Computed values

When the gas-phase conversion of Sn(CH3)4 to Sn(CH3O)(CH3)3 via protonolysis by CH3OH with release of CH4 is calculated with r²SCAN-D4//ωB97X-D3(BJ) (remark: the same calculation in ωB97M-V missed its lab check on activation energies), the activation enthalpy at 298 K (from separated reactants, singlet path) is 109.3 kJ/mol.

We ran ωB97M-V//r²SCAN+rVV10 on MoCl5 adsorption on clean Ia-3 In2O3(111) (coverage 0.56 per nm², intact) (remark: not checked against measurements; partly dissociated, with a bond stretched by over 18%; at best metastable, as a reacted form is lower in r2SCAN+rVV10; a bond of the surface opens) and found that its adsorption energy (negative if bound) is -3.39 eV.